First-principles data

Compound & Symmetry & Theory & Formation enthalpy [eV per atom] \\
\hline
Ca2CuO3 (dicalcium cuprate) & No. 71 & r2SCAN+U & -2.5 \\
SmAgAs2 & No. 62 & DFT (r2SCAN) & -0.9 \\
Zr4Tc & No. 87 & DFT (r2SCAN) & -0.2 \\
Pd5BiAs & No. 123 & DFT (r2SCAN) & -0.3 \\
Ba3SbO & No. 221 & r2SCAN+rVV10 & -1.8 \\
Co3Ge2Si & No. 1 & DFT (r2SCAN) & -0.1 \\
RbAuS & Cmcm & r2SCAN+rVV10 & -0.9 \\
Cu2MgSiTe4 & No. 82 & r2SCAN+rVV10 & -0.3 \\
WC-type ZrSe & - & DFT (r2SCAN) & -1.6 \\
HfAsH & No. 187 & r2SCAN+rVV10 & -1.0 \\
Na5YO4 & No. 61 & hybrid DFT (HSE06) & -1.8 \\
ordered Mg0.2Hg0.8S & No. 119 & r2SCAN+rVV10 & -0.5 \\